First-principles data

| formula | symmetry | system | method | density of states within about 0.4 eV of the Fermi level [states/eV per atom] |
|---|---|---|---|---|
| Ti₂InN MAX phase | - | Nb_Ti, 1 in every 16 substituted | SCAN+rVV10 | 0.499 |
| Ca₃AuAl₃Ge₂ | No. 157 | Tl_Al, 1 in every 9 substituted | DFT (PBEsol) | 0.212 |